gas-phase reaction Hf(CH3O)3Cp + cyclo[NHSiH2NHSiH2] → Hf(NHSiH2NHSiH2OCH3)(CH3O)2Cp, second reactant: a molecular model of a silazane ring of two Si; surface modeled: silicon nitride; r2SCAN-D4//ωB97X-D3(BJ) (remark: not checked against measurements; the new group bends back onto the metal, which a surface may not allow; a structure keeps a stray imaginary mode); enthalpy of reaction at 298 K -100.0 kJ mol⁻¹
gas-phase abstraction Pt(MeCp)(CH3)3 + CF3 → Pt(MeCp)(CH2)(CH3)2 + CHF3; PBE0-D3(BJ)//ωB97X-D3(BJ) (remark: the same calculation in ωB97M-V missed its lab check on transition metals' reaction enthalpies); enthalpy of reaction at 298 K -23.0 kJ mol⁻¹
gas-phase reaction CoCp2 + Si(OH)3(Si(OH)3) → Co(Si(OH)3)Cp + Si(OH)3(cyclo[CHCHCHCHCH]), second reactant: a molecular model of an oxygen vacancy, which is an Si-Si bond; surface modeled: silica; ωB97M-V//ωB97X-D3(BJ) (remark: not checked against measurements; a ground state's spin is unsure); enthalpy of reaction at 298 K 102.0 kJ mol⁻¹; reaction free energy ΔG at 100 °C and 1 bar 84.2 kJ mol⁻¹; reaction free energy ΔG at 200 °C and 1 bar 79.7 kJ mol⁻¹; reaction free energy ΔG at 300 °C and 1 bar 75.2 kJ mol⁻¹; reaction free energy ΔG at 400 °C and 1 bar 70.8 kJ mol⁻¹
gas-phase oxidative addition Mo(EtCp)2 + CH4 → MoH(EtCp)2(CH3); r2SCAN-D4//ωB97X-D3(BJ) (remark: the same calculation in ωB97M-V missed its lab check on transition metals' reaction enthalpies); enthalpy of reaction at 298 K -22.6 kJ mol⁻¹
the gas-phase reaction Hf(MeCp)2(CH3)2 + Si(OH)(CH3)(OSiH3)2 → Hf(OSi(CH3)(OSiH3)2)(MeCp)(CH3)2 + MeCpH, second reactant: a molecular model of a silanol beside a methyl; surface modeled: a low-k organosilicate; MeCpH: 1-methylcyclopentadiene; PBE0-D3(BJ)//ωB97X-D3(BJ) (remark: not checked against measurements); enthalpy of reaction at 298 K -18.6 kJ mol⁻¹
gas-phase silylation Mo((CH3)3CN)2Cl2 + Si2H6 → Mo((CH3)3CN)2(SiH3)Cl + SiH3Cl; r2SCAN-D4//ωB97X-D3(BJ) (remark: not checked against measurements); enthalpy of reaction at 298 K 21.6 kJ mol⁻¹
gas-phase oxidative-addition pathway from Ir(CH2CHCH2)(CO)3 + HI to IrH(CH2CHCH2)I(CO)3; PW6B95-D3(BJ)//ωB97X-D3(BJ) (remark: the same calculation in ωB97M-V missed its lab check on transition metals' reaction enthalpies; the path may end in a higher isomer of the product); enthalpy of reaction at 298 K -62.6 kJ mol⁻¹
protonolysis reaction WF6(g) + PH3(g) → W(PH2)F5(g) + HF(g); PW6B95-D3(BJ)//ωB97X-D3(BJ) (remark: the same calculation in ωB97M-V missed its lab check on transition metals' reaction enthalpies); enthalpy of reaction at 298 K 132.4 kJ mol⁻¹